Computed values

Within ωB97X-D3(BJ), the transition state of the gas-phase reaction Hf(MeCp)2(CH3)2 + SiH3OSiOSiH3 → Hf(Si(CH3)(OSiH3)2)(MeCp)2(CH3) (singlet path; second reactant: a molecular model of a twofold Si, which is a silylene; surface modeled: silica) is found to have a magnitude of ν_imag of 43 cm^-1 and a total Hirshfeld charge of the reactant 1 fragment of 0.08 e.